When a neutral Fe-site vacancy (site 4 of 5) in Fe8Pt3Ni (space group Pmmm, no. 47) (supercell of 48 atoms) is calculated with r2SCAN, the mean outward displacement of first-shell atoms from the defect site is -0.050 Å and the displacement d_max of the most displaced host atom is 0.113 Å.

We ran MACE-MPA-0 (machine-learned potential) on Pd6SiSb2 (space group P-62m, no. 189) and found that its VRH shear modulus G is 32.08 GPa, its Young's modulus E in the Hill approximation is 89.08 GPa, its c11 is 196.1 GPa, its c12 is 121.5 GPa, its c13 is 115.7 GPa and its c33 is 135.6 GPa.